DFT results

| compound | case | theory | remark | result |
|---|---|---|---|---|
| clean Si(100)-p(2×2) surface with asymmetric dimers | surface Si atom (bonded to 3 Si, and to C of the adsorbate; 0.3 Å below the adsorbate-free surface's top heavy atom; one of 2 alike) beside intact adsorbed C2H4, coverage 0.85 per nm² | HSE06 ΔSCF on r2SCAN+rVV10 geometries | - | Si 2p3/2 core-level binding energy (CLBE, from the surface's pre-adsorption vacuum level, aligned to one measured peak) 104.06 eV; Si 2p3/2 core-level shift with respect to the substrate line -0.23 eV |
| bare NiSi(010), in the setting Pnma, whose b is the shortest axis | surface Si atom (bonded to 4 Ni, and to C of the adsorbate; 0.1 Å above the adsorbate-free surface's top heavy atom) beside intact adsorbed CF, coverage 0.89 per nm² | r2SCAN ΔSCF on r2SCAN+rVV10 geometries | its lab check passed, but had no case like this; the thin slab distorts; the surface is metastable, as it has a lower form; a bond of the surface opens | binding energy Eb of the silicon 2p3/2 level with respect to the Fermi energy after calibration to one experimental line 99.17 eV; Si 2p3/2 core-level shift with respect to the substrate line -0.40 eV; initial-state contribution to the Si 2p3/2 core-level shift relative to the substrate peak -0.34 eV; ΔBE_final(Si 2p3/2) vs. substrate peak -0.06 eV |
| adsorbate-free W(110) | Si atom (in C6H15O3Si; bonded to 3 O, and to W of the surface) of reacted Si(OEt)4 (split into C6H15O3Si (on W) and C2H5O (on W)), coverage 0.88 per nm² | PBEsol ΔSCF on r2SCAN+rVV10 geometries | its lab check passed, but had no case like this; other products may be lower | binding energy Eb of the silicon 2p3/2 level with respect to the Fermi energy after calibration to one experimental line 101.06 eV |
| adsorbate-free Ru(0001) | Si atom (bonded to O and 3 C) of intact adsorbed SiMe3(OMe), coverage 0.99 per nm² | RPBE ΔSCF on r2SCAN+rVV10 geometries | its lab check passed, but had no case like this; the hole is probably overscreened in this small cell | binding energy Eb of the silicon 2p3/2 level with respect to the Fermi energy after calibration to one experimental line 101.28 eV |
| bare (110) face of RuAl | Si atom (in C2H6Si; bonded to 2 C, and to 2 Ru of the surface) of reacted SiHMe3 (split into C2H6Si (on Ru), H (on Ru) and CH3 (on Ru)), coverage 1.00 per nm² | RPBE ΔSCF on r2SCAN+rVV10 geometries | its lab check passed, but had no case like this; other products may be lower | binding energy Eb of the silicon 2p3/2 level with respect to the Fermi energy after calibration to one experimental line 99.41 eV |
| dried amorphous SiO₂ surface with strained, exposed Si and a free OH density of 1.4 nm⁻² | surface Si atom (bonded to 3 O, and to O of the adsorbate; 1.0 Å below the adsorbate-free surface's top heavy atom) beside reacted EtCOOH (split into C3H5O2 (on Si) and H (on O)), coverage 0.69 per nm² | r2SCAN ΔSCF on r2SCAN+rVV10 geometries | its lab check passed, but had no case like this; one small patch, and a learned potential made the glass; the surface is metastable, as it has a lower form; other products may be lower | Si 2p3/2 core-level binding energy (CLBE, from the surface's pre-adsorption vacuum level, aligned to one measured peak) 109.54 eV; Si 2p3/2 core-level shift with respect to the substrate line 0.73 eV; initial-state contribution to the Si 2p3/2 core-level shift relative to the substrate peak 0.71 eV; ΔBE_final(Si 2p3/2) vs. substrate peak 0.02 eV |
| bare Cu(111) | Si atom (in C6H16NSi; bonded to 2 H and N, and to 3 Cu of the surface) of reacted SiH3(NiPr2) (split into C6H16NSi (on Cu) and H (on Cu)), coverage 1.14 per nm² | r2SCAN ΔSCF on r2SCAN+rVV10 geometries | its lab check passed, but had no case like this; other products may be lower | binding energy Eb of the silicon 2p3/2 level with respect to the Fermi energy after calibration to one experimental line 100.02 eV |
| adsorbate-free Ir(111) | Si atom (in C4H13NSi2; bonded to N and 2 C, and to Ir of the surface; one of 2 alike) of reacted SiMe3(NHSiMe3) (split into C4H13NSi2 (on Ir) and 2 × CH3 (on Ir)), coverage 0.98 per nm² | r2SCAN ΔSCF on r2SCAN+rVV10 geometries | its lab check passed, but had no case like this; other products may be lower | binding energy Eb of the silicon 2p3/2 level with respect to the Fermi energy after calibration to one experimental line 100.28 eV |
| adsorbate-free CoSi₂(111) cut to expose an intact Si-Co-Si sandwich layer | surface Si atom (bonded to 3 Co and 3 Si, and to Ta of the adsorbate; level with the adsorbate-free surface's top heavy atom) beside intact adsorbed TaCl5, coverage 0.91 per nm² | PBEsol ΔSCF on r2SCAN+rVV10 geometries | its lab check passed, but had no case like this; at best metastable, as a reacted form is lower | binding energy Eb of the silicon 2p3/2 level with respect to the Fermi energy after calibration to one experimental line 98.92 eV; Si 2p3/2 core-level shift with respect to the substrate line -0.66 eV |
| bare Co(0001) | Si atom (in SiH; bonded to H, and to 3 Co of the surface) of reacted SiH2I2 (split into SiH (on Co), H (on Co) and 2 × I (on Co)), coverage 1.19 per nm² | RPBE ΔSCF on r2SCAN+rVV10 geometries | its lab check passed, but had no case like this; other products may be lower | binding energy Eb of the silicon 2p3/2 level with respect to the Fermi energy after calibration to one experimental line 99.00 eV |
| clean β-Si₃N₄(0001) slab | surface Si atom (bonded to 3 N, and to Cl of the adsorbate; 0.2 Å below the adsorbate-free surface's top heavy atom) beside the adsorbed product of the step HfCl3* → HfCl2* + Cl* (earlier: HfCl4 dissociates at its bond to Cl), coverage 0.67 per nm² | HSE06 ΔSCF on r2SCAN+rVV10 geometries | its lab check passed, but had no case like this; the surface is metastable, as it has a lower form; the product may have lower forms | Si 2p3/2 core-level binding energy (CLBE, from the surface's pre-adsorption vacuum level, aligned to one measured peak) 106.23 eV; Si 2p3/2 core-level shift with respect to the substrate line -0.58 eV |
| pristine C54 TiSi₂(001) | surface Si atom (bonded to Si and 3 Ti, and to 2 Si of the adsorbate; 0.1 Å above the adsorbate-free surface's top heavy atom) beside reacted Si2H6 (split into 2 × SiH3 (on Si and Ti)), coverage 0.64 per nm² | r2SCAN ΔSCF on r2SCAN+rVV10 geometries | its lab check passed, but had no case like this; the thin slab distorts; the surface is metastable, as it has a lower form; other products may be lower | binding energy Eb of the silicon 2p3/2 level with respect to the Fermi energy after calibration to one experimental line 99.51 eV; Si 2p3/2 core-level shift with respect to the substrate line 0.54 eV; initial-state contribution to the Si 2p3/2 core-level shift relative to the substrate peak 0.46 eV; ΔBE_final(Si 2p3/2) vs. substrate peak 0.08 eV |
| bare Si₀.₅Ge₀.₅(100) in the p(2×2) buckled-dimer reconstruction | surface Si atom (bonded to 3 Ge, and to C of the adsorbate; 0.4 Å below the adsorbate-free surface's top heavy atom) beside reacted AlMe3 (split into C2H6Al (on Ge and Si) and CH3 (on Si)), coverage 0.82 per nm² | r2SCAN ΔSCF on r2SCAN+rVV10 geometries | its lab check passed, but had no case like this; one random arrangement of the alloy; other products may be lower | Si 2p3/2 core-level binding energy (CLBE, from the surface's pre-adsorption vacuum level, aligned to one measured peak) 104.35 eV; Si 2p3/2 core-level shift with respect to the substrate line 0.14 eV; initial-state contribution to the Si 2p3/2 core-level shift relative to the substrate peak -0.04 eV; ΔBE_final(Si 2p3/2) vs. substrate peak 0.18 eV |
| distorted form of the adsorbate-free c-TaN(100) surface | Si atom (in C6H15NSi; bonded to H and N, and to N and 3 Ta of the surface) of reacted SiH3(NiPr2) (split into C6H16NSi (on N and Ta) and H (on Ta)), coverage 0.65 per nm² | RPBE ΔSCF on r2SCAN+rVV10 geometries | its lab check passed, but had no case like this; the thin slab distorts; the surface is metastable, as it has a lower form; the slab is probably too thin, so it may be 0.4 eV off; other products may be lower | binding energy Eb of the silicon 2p3/2 level with respect to the Fermi energy after calibration to one experimental line 100.61 eV |
| clean (-111) face of ZrO₂ in the monoclinic phase | Si atom (in Cl3Si; bonded to 3 Cl, and to O of the surface) of reacted SiCl4 (split into Cl3Si (on O and Zr) and Cl (on Zr)), coverage 0.75 per nm² | r2SCAN ΔSCF on r2SCAN+rVV10 geometries | its lab check passed, but had no case like this; other products may be lower | Si 2p3/2 core-level binding energy (CLBE, from the surface's pre-adsorption vacuum level, aligned to one measured peak) 108.79 eV |
| F/a-Al₂O₃ at 7.2 F atoms nm⁻² | Si atom (bonded to 3 C and Cl) of intact adsorbed SiMe3Cl, coverage 0.90 per nm² | PBEsol ΔSCF on r2SCAN+rVV10 geometries | its lab check passed, but had no case like this; one small patch, and a learned potential made the glass; the surface is metastable, as it has a lower form | Si 2p3/2 core-level binding energy (CLBE, from the surface's pre-adsorption vacuum level, aligned to one measured peak) 107.57 eV |
| hydroxylated monoclinic HfO2(-111), with 2.3 terminal OH and 2.3 bridging OH per nm² | Si atom (in C4H12NSi; bonded to N and 2 C, and to O of the surface) of the adsorbed product of the step O-H* + SiMe2(NMe2)2 → O-SiMe2(NMe2)* + HNMe2, coverage 0.76 per nm² | HSE06 ΔSCF on r2SCAN+rVV10 geometries | its lab check passed, but had no case like this; the product may have lower forms | Si 2p3/2 core-level binding energy (CLBE, from the surface's pre-adsorption vacuum level, aligned to one measured peak) 106.06 eV |
| bare amorphous InGaZnO₄ substrate | Si atom (in H8NSi3; bonded to 3 H and N; Si-N 1.80 Å) of reacted trisilylamine (split into H8NSi3 (on O and Zn) and H (on Ga)), coverage 0.86 per nm² | HSE06 ΔSCF on r2SCAN+rVV10 geometries | its lab check passed, but had no case like this; one small patch, and a learned potential made the glass; other products may be lower | Si 2p3/2 core-level binding energy (CLBE, from the surface's pre-adsorption vacuum level, aligned to one measured peak) 107.45 eV |
| adsorbate-free Mo(110) | Si atom (in ClSi; bonded to Cl, and to 4 Mo of the surface; one of 2 alike) of reacted Si2Cl6 (split into 2 × ClSi (on Mo) and 4 × Cl (on Mo)), coverage 0.89 per nm² | r2SCAN ΔSCF on r2SCAN+rVV10 geometries | its lab check passed, but had no case like this; other products may be lower | binding energy Eb of the silicon 2p3/2 level with respect to the Fermi energy after calibration to one experimental line 99.40 eV |
| bare (100) face of TiN | Si atom (in Cl2HSi; bonded to H and 2 Cl, and to Ti of the surface) of reacted SiHCl3 (split into Cl2HSi (on Ti) and Cl (on Ti)), coverage 0.86 per nm² | PBEsol ΔSCF on r2SCAN+rVV10 geometries | its lab check passed, but had no case like this; other products may be lower | binding energy Eb of the silicon 2p3/2 level with respect to the Fermi energy after calibration to one experimental line 101.14 eV |
| amorphous Si2N2O with 1.7 NH2, 3.4 OH and 3.4 NH per nm² | surface Si atom (bonded to O and 3 N; 3.4 Å below the surface's top heavy atom; one of 3 alike) | PBEsol ΔSCF on r2SCAN+rVV10 geometries | its lab check passed, but had no case like this; one small patch, and a learned potential made the glass; the surface is metastable, as it has a lower form | binding energy Eb of the silicon 2p3/2 level with respect to the vacuum level on a scale anchored to one measured peak 106.36 eV; Si 2p3/2 core-level shift with respect to the substrate line -0.10 eV |
| gaseous dibromosilane (SiH2Br2) | Si atom (bonded to 2 H and 2 Br), isolated molecule | HSE06 ΔSCF on r2SCAN+rVV10 geometries | - | binding energy Eb of the silicon 2p3/2 level with respect to the vacuum level on a scale anchored to one measured peak 108.58 eV; Si 2p3/2 binding energy shift relative to Si bonded to 4 H in gas-phase SiH₄ 1.48 eV |